{"formula": "MnAu₂Zn", "case": "thin film exposing the (110) face, about 9 Å thick, with Ag for the outermost Au", "xc": "DFT-HSE06", "net magnetization [μB/atom]": 1.2}
{"formula": "(110)-oriented tetragonal Ir₄Co₅ surface", "sg": "I4/mmm", "case": "11.0 Å film", "xc": "r2SCAN+rVV10", "net magnetization [μB/atom]": 1.3}
{"formula": "orthorhombic LaTiMnB₂", "sg": "F222", "xc": "DFT-r2SCAN", "net magnetization [μB/atom]": 0.5}
{"formula": "monoclinic MgIn₂Ru₃Co₆C₃", "sg": "C2/m", "xc": "DFT-HSE06", "net magnetization [μB/atom]": 0.4}
{"formula": "tetragonal PrCoGe₃", "sg": "I4mm", "xc": "DFT-r2SCAN", "net magnetization [μB/atom]": 0.4}
{"formula": "tetragonal CoCu₂Al₂", "sg": "I4/mmm", "xc": "DFT (LDA)", "net magnetization [μB/atom]": 0.3}
{"formula": "Mg2TiAu3", "sg": "P4/mmm", "xc": "vdW-DF-C09", "net magnetization [μB/atom]": 0.1}
{"formula": "trigonal Ba₂SrFe₂PbO₉", "sg": "P-3m1", "xc": "DFT-HSE06", "net magnetization [μB/atom]": 0.5}
{"formula": "WVO4", "sg": "P-421m", "case": "(001) surface, 11.1 Å film", "xc": "rMS-RPBEl", "net magnetization [μB/atom]": 0.3}
{"formula": "NbIr", "case": "thin film exposing the (101) face, about 9 Å thick, with Mn for the outermost Nb", "xc": "DFT-r2SCAN", "net magnetization [μB/atom]": 0.9}
{"formula": "(100)-oriented tetragonal YTiGe surface", "sg": "I4/mmm", "case": "6.0 Å film", "xc": "r2SCAN+rVV10", "net magnetization [μB/atom]": 0.5}
{"formula": "trigonal VHf₂S₆", "sg": "P-31m", "xc": "DFT-r2SCAN", "net magnetization [μB/atom]": 0.1}